{"formula": "gas-phase reaction AlH2(OMe) → AlH + MeOH", "xc": "r²SCAN-D4//PBE0-D3(BJ)", "remark": "not checked against measurements", "reaction enthalpy at 298 K [kJ/mol]": 274.3}
{"formula": "gas-phase reaction HfI4 + cyclo[OSiH2OSiH2OSiH2OSiH2] → Hf(OSiH2OSiH2OSiH2OSiH2I)I3", "case": "second reactant: a molecular model of a siloxane ring of four Si; surface modeled: silica", "xc": "PBE0-D3(BJ)//ωB97X-D3(BJ)", "remark": "not checked against measurements; the new group bends back onto the metal, which a surface may not allow; the bond is only partly broken in the product", "reaction enthalpy at 298 K [kJ/mol]": -3.5}
{"formula": "gas-phase reaction Al(hfac)Cl2 → Al(CF3C(O)CHCO)Cl2 + CF3", "case": "hfac: hexafluoroacetylacetonate", "xc": "rev-vdW-DF2//PBE0-D3(BJ)", "remark": "not checked against measurements", "reaction enthalpy at 298 K [kJ/mol]": 375.8}
{"formula": "homogeneous gas reaction SiH2Cl2 + SiCl2 → SiH2ClSiCl3 (bond insertion)", "xc": "ωB97M-V//ωB97X-D3(BJ)", "reaction enthalpy at 298 K [kJ/mol]": -123.4, "Gibbs energy of reaction at 100 °C and 1 bar [kJ/mol]": -61.7, "Gibbs energy of reaction at 200 °C and 1 bar [kJ/mol]": -44.4, "Gibbs energy of reaction at 300 °C and 1 bar [kJ/mol]": -27.3, "Gibbs energy of reaction at 400 °C and 1 bar [kJ/mol]": -10.1}
{"formula": "the gas-phase reaction Cu(iPr-amd)2 + H2O → Cu(OH)(iPr-amd) + HiPr-amd", "case": "iPr-amd: N,N'-diisopropylacetamidinato", "xc": "PBE0-D3(BJ)", "remark": "not checked against measurements", "reaction enthalpy at 298 K [kJ/mol]": 47.9, "reaction entropy at 298 K and 1 bar [J/(mol K)]": 77}
{"formula": "gas-phase protolysis Ir(EtCp)(chd) + HCl → Ir(chd)Cl + EtCpH", "case": "EtCpH: 1-ethylcyclopentadiene, chd: 1,3-cyclohexadiene", "xc": "PBE0-D3(BJ)//ωB97X-D3(BJ)", "remark": "the same calculation in ωB97M-V missed its lab check on transition metals' reaction enthalpies", "reaction enthalpy at 298 K [kJ/mol]": 103.8}
{"formula": "the gas-phase reaction Al(OMe)3 + HF → AlF(OMe)2 + MeOH", "xc": "r²SCAN-D4//PBE0-D3(BJ)", "remark": "not checked against measurements", "reaction enthalpy at 298 K [kJ/mol]": -48.3}
{"formula": "gas-phase reaction CH3C(CH3)NCCH → CH3C(CH2)NCCH + H", "xc": "CCSD(T)//PBE0-D3(BJ)", "reaction enthalpy at 298 K [kJ/mol]": 364.6}
{"formula": "the gas-phase ligand exchange TaBr5 + Zn(C2H5)2 → Ta(C2H5)Br4 + Zn(C2H5)Br", "xc": "ωB97M-V//ωB97X-D3(BJ)", "remark": "not checked against measurements", "reaction enthalpy at 298 K [kJ/mol]": -63.7, "Gibbs energy of reaction at 100 °C and 1 bar [kJ/mol]": -65.3, "Gibbs energy of reaction at 200 °C and 1 bar [kJ/mol]": -65.9, "Gibbs energy of reaction at 300 °C and 1 bar [kJ/mol]": -66.6, "Gibbs energy of reaction at 400 °C and 1 bar [kJ/mol]": -67.4}
{"formula": "gas-phase ligand exchange Ir(acac)(CO)2 + AlCl3 → IrCl(CO)2 + Al(acac)Cl2", "case": "acac: acetylacetonate", "xc": "ωB97M-V//ωB97X-D3(BJ)", "remark": "not checked against measurements", "reaction enthalpy at 298 K [kJ/mol]": -49.3, "Gibbs energy of reaction at 100 °C and 1 bar [kJ/mol]": -58.4, "Gibbs energy of reaction at 200 °C and 1 bar [kJ/mol]": -60.7, "Gibbs energy of reaction at 300 °C and 1 bar [kJ/mol]": -62.9, "Gibbs energy of reaction at 400 °C and 1 bar [kJ/mol]": -65.0}
{"formula": "gas-phase reaction Zr(NMe2)(OMe)3 → ZrH(OMe)3 + MeN=CH2", "xc": "r²SCAN-D4//PBE0-D3(BJ)", "remark": "not checked against measurements", "reaction enthalpy at 298 K [kJ/mol]": 192.8}
{"formula": "gas-phase reaction Mo(CH2CHCH2)4 → MoH(CH2CHCH2)3 + CH2CCH2", "xc": "r²SCAN-D4//PBE0-D3(BJ)", "remark": "not checked against measurements", "reaction enthalpy at 298 K [kJ/mol]": 192.7}